Si2BAsO8 in P-4 by G₀W₀@r2SCAN (with r2SCAN's spin-orbit coupling added) → calculated minimum direct band gap (G0W0+SOC) 7.75 eV, calculated energy difference between the lowest direct and fundamental quasiparticle gaps (G₀W₀ including spin–orbit coupling) 0.00 eV
antifluorite Mg2Ge in No. 225 by G₀W₀@r2SCAN (with r2SCAN's spin-orbit coupling added) → calculated minimum direct band gap (G0W0+SOC) 1.86 eV, calculated energy difference between the lowest direct and fundamental quasiparticle gaps (G₀W₀ including spin–orbit coupling) 1.17 eV
AlHg2AgTe4 in No. 121 by G₀W₀@r2SCAN (with r2SCAN's spin-orbit coupling added) → calculated minimum direct band gap (G0W0+SOC) 0.78 eV, calculated energy difference between the lowest direct and fundamental quasiparticle gaps (G₀W₀ including spin–orbit coupling) 0.00 eV
Sr4Be2GeSi3O14 in Cm by G₀W₀@r2SCAN (with r2SCAN's spin-orbit coupling added) → calculated minimum direct band gap (G0W0+SOC) 7.90 eV, calculated energy difference between the lowest direct and fundamental quasiparticle gaps (G₀W₀ including spin–orbit coupling) 0.20 eV
Mo2VLa2TlO12 in No. 2 by G₀W₀@r2SCAN (with r2SCAN's spin-orbit coupling added) → calculated minimum direct band gap (G0W0+SOC) 4.61 eV, calculated energy difference between the lowest direct and fundamental quasiparticle gaps (G₀W₀ including spin–orbit coupling) 0.06 eV
Ag2Hg5GeS8 in I-4m2 by G₀W₀@r2SCAN (with r2SCAN's spin-orbit coupling added) → calculated minimum direct band gap (G0W0+SOC) 0.53 eV, calculated energy difference between the lowest direct and fundamental quasiparticle gaps (G₀W₀ including spin–orbit coupling) 0.00 eV
Ta2SrO6 in No. 62 by G₀W₀@r2SCAN (with r2SCAN's spin-orbit coupling added) → calculated minimum direct band gap (G0W0+SOC) 5.26 eV, calculated energy difference between the lowest direct and fundamental quasiparticle gaps (G₀W₀ including spin–orbit coupling) 0.00 eV
PbSr3SeS3 in No. 123 by G₀W₀@r2SCAN (with r2SCAN's spin-orbit coupling added) → calculated minimum direct band gap (G0W0+SOC) 1.50 eV, calculated energy difference between the lowest direct and fundamental quasiparticle gaps (G₀W₀ including spin–orbit coupling) 0.00 eV
BAsO3 in Pna21 by G₀W₀@r2SCAN (with r2SCAN's spin-orbit coupling added) → calculated minimum direct band gap (G0W0+SOC) 8.06 eV, calculated energy difference between the lowest direct and fundamental quasiparticle gaps (G₀W₀ including spin–orbit coupling) 0.01 eV
W2SiSe2S4 in No. 164 by G₀W₀@r2SCAN (with r2SCAN's spin-orbit coupling added) → calculated minimum direct band gap (G0W0+SOC) 1.77 eV, calculated energy difference between the lowest direct and fundamental quasiparticle gaps (G₀W₀ including spin–orbit coupling) 0.41 eV
Cd2CaSb2 in No. 164 by G₀W₀@r2SCAN (with r2SCAN's spin-orbit coupling added) → calculated minimum direct band gap (G0W0+SOC) 0.72 eV, calculated energy difference between the lowest direct and fundamental quasiparticle gaps (G₀W₀ including spin–orbit coupling) 0.08 eV
Zn2P2Se6 in No. 148 by G₀W₀@r2SCAN (with r2SCAN's spin-orbit coupling added) → calculated minimum direct band gap (G0W0+SOC) 2.63 eV, calculated energy difference between the lowest direct and fundamental quasiparticle gaps (G₀W₀ including spin–orbit coupling) 0.18 eV
rhombohedral TiBaO3 by G₀W₀@r2SCAN (with r2SCAN's spin-orbit coupling added) → calculated minimum direct band gap (G0W0+SOC) 4.38 eV, calculated energy difference between the lowest direct and fundamental quasiparticle gaps (G₀W₀ including spin–orbit coupling) 0.31 eV
Be2ZnTe3 in No. 44 by G₀W₀@r2SCAN (with r2SCAN's spin-orbit coupling added) → calculated minimum direct band gap (G0W0+SOC) 3.33 eV, calculated energy difference between the lowest direct and fundamental quasiparticle gaps (G₀W₀ including spin–orbit coupling) 0.47 eV
ZnRb4P2 in No. 166 by G₀W₀@r2SCAN (with r2SCAN's spin-orbit coupling added) → calculated minimum direct band gap (G0W0+SOC) 2.08 eV, calculated energy difference between the lowest direct and fundamental quasiparticle gaps (G₀W₀ including spin–orbit coupling) 0.13 eV
B2P2O7F2 in P1 by G₀W₀@r2SCAN → calculated minimum direct band gap (G0W0+SOC) 11.21 eV, calculated energy difference between the lowest direct and fundamental quasiparticle gaps (G₀W₀ including spin–orbit coupling) 0.09 eV